| Compound | Symmetry | Case | Functional | Remark | Formation energy [eV atom⁻¹] |
|---|---|---|---|---|---|
| ZrRbCsF₆ | P3̄m1 | P-3m1 order with 100% unlike pairs | AM05 | doubtful: it includes the strain energy of another functional's geometry | -3.34 |
| Zn₅FeTe₆ | P3m1 | - | DFT-PBEsol | doubtful: it includes the strain energy of another functional's geometry | -0.24 |
| SnGe₂S₃ | C2/m | - | DFT-r2SCAN | doubtful: it includes the strain energy of another functional's geometry | -0.22 |
| Al₂LuLaO₆ | I4̄2m | - | SevenNet-0+D3(BJ) (machine-learned potential) | - | -3.43 |